DFT results

formula & space group & case & functional & remark & result \\
\hline
Bi$_{2}$Sb$_{2}$Te (01$\bar{1}$8) surface & No. 166 & - & r2SCAN+rVV10 & perhaps lowered by a distortion & surface energy 0.35 J/m2 \\
TaW2B & Cmcm & (011) surface & DFT-r2SCAN & - & work function 4.87 eV \\
PbHgS & P21/m & (10-2) surface & r2SCAN+rVV10 & - & surface energy 0.29 J/m2 \\
NaLi$_{2}$Ca$_{3}$Mg$_{3}$SbAs$_{2}$Te$_{3}$ & No. 157 & - & DFT-r2SCAN & - & volume 26.4 Å³/atom \\